Computed values

formula; space group; theory; mean distance from Ag to its 7 nearest neighbours [Å]; mean distance from Au to its 7 nearest neighbours [Å]
Ag₃AuSb₄Te₄; Cm, #8; PBEsol; 2.881; 2.871